Al$_{2}$RuRh (space group Fm$\bar{3}$m)
functional: BEEF-vdW
density of states within about 0.2 eV of the Fermi level: 0.287 states/eV per atom
mean Fermi velocity: 8.032 10⁵ m/s

SnHf$_{2}$S$_{3}$Te$_{3}$ (space group P3m1)
functional: rVV10
density of states within about 0.2 eV of the Fermi level: 0.335 states/eV per atom

PtTa (space group Pmma), -1% uniaxial strain along [001]
functional: DFT-r2SCAN
density of states within about 0.2 eV of the Fermi level: 0.768 states/eV per atom
mean Fermi velocity: 4.071 10⁵ m/s
energy relative to the unstrained cell: 1.735 meV/atom
uniaxial stress, positive in tension: -3.615 GPa

HfTi2C2N (space group P3m1)
functional: TPSS
density of states within about 0.2 eV of the Fermi level: 0.216 states/eV per atom